* ScAlGe (space group Cmcm): DFT (r2SCAN) modulus of rigidity (G) 62.6 GPa, E 154 GPa, Poisson's ratio σ 0.23, mass density 4.48 g/cm³, B 95.8 GPa, universal anisotropy index A^U 0.35
* tin sesquiselenide (space group R-3c, No. 167): r2SCAN+rVV10 modulus of rigidity (G) 14.8 GPa, E 40.7 GPa, Poisson's ratio σ 0.38, mass density 5.76 g/cm³, B 55.0 GPa, universal anisotropy index A^U 0.36
* Pt3U (space group P6_3/mmc, No. 194): DFT (r2SCAN) modulus of rigidity (G) 42.3 GPa, E 119 GPa, Poisson's ratio σ 0.40, mass density 19.2 g/cm³, B 204 GPa, universal anisotropy index A^U 0.39; vs experiment: density = 19.4 g/cm³ (hexagonal, from lattice parameters), bulk modulus = 209 GPa
* SnZn3Ba2Ge4 (space group P-4m2, No. 115): DFT (r2SCAN) modulus of rigidity (G) 26.9 GPa, E 69.6 GPa, Poisson's ratio σ 0.29, mass density 6.29 g/cm³, B 55.6 GPa, universal anisotropy index A^U 2.1
* platinum digermanide (space group P-1, No. 2): DFT (r2SCAN) modulus of rigidity (G) 46.0 GPa, E 121 GPa, Poisson's ratio σ 0.32, mass density 10.5 g/cm³, B 107 GPa, universal anisotropy index A^U 1.4
* NiGe3P4 (space group I-42m): DFT (r2SCAN) modulus of rigidity (G) 59.5 GPa, E 147 GPa, Poisson's ratio σ 0.24, mass density 4.42 g/cm³, B 92.5 GPa, universal anisotropy index A^U 0.37
* PdZr3C (space group Cmcm, No. 63): DFT (r2SCAN) modulus of rigidity (G) 68.7 GPa, E 179 GPa, Poisson's ratio σ 0.30, mass density 7.35 g/cm³, B 149 GPa, universal anisotropy index A^U 0.15
* Mn2HfB2 (space group I4/mmm, No. 139): DFT (r2SCAN) modulus of rigidity (G) 139 GPa, E 333 GPa, Poisson's ratio σ 0.20, mass density 9.44 g/cm³, B 180 GPa, universal anisotropy index A^U 0.24
* dehydrated dioptase (copper(II) metasilicate): DFT (r2SCAN) modulus of rigidity (G) 34.9 GPa, E 92.5 GPa, Poisson's ratio σ 0.33, mass density 2.98 g/cm³, B 88.4 GPa, universal anisotropy index A^U 1.3
* Pt4Ni4Mn (space group I4/mmm, No. 139): DFT (r2SCAN) modulus of rigidity (G) 95.3 GPa, E 249 GPa, Poisson's ratio σ 0.31, mass density 15 g/cm³, B 216 GPa, universal anisotropy index A^U 0.67
* P2S7 (space group P-1): r2SCAN+rVV10 modulus of rigidity (G) 8.9 GPa, E 21.7 GPa, Poisson's ratio σ 0.22, mass density 2.22 g/cm³, B 12.2 GPa, universal anisotropy index A^U 1.6
* Sc5BS4 (space group I4/m): DFT (r2SCAN) modulus of rigidity (G) 74.3 GPa, E 179 GPa, Poisson's ratio σ 0.21, mass density 3.50 g/cm³, B 102 GPa, universal anisotropy index A^U 0.24